Simulation summary

HfGe5N4O6 in Cm; MACE-MPA-0+D3(BJ) (machine-learned potential) (remark: doubtful: the cell and its end members may not have kept one structure); energy relative to the composition-weighted average of Hf₃N₂O₃ and Ge₃N₂O₃ in their Cmcm forms: 88.03 meV atom⁻¹
Ge1 Hf2 N2 O3 in Cmc2₁, orthorhombic; LDA (remark: doubtful: it includes the strain energy of another functional's geometry); energy relative to the composition-weighted average of Hf₃N₂O₃ and Ge₃N₂O₃ in their Cmcm forms: 78.39 meV atom⁻¹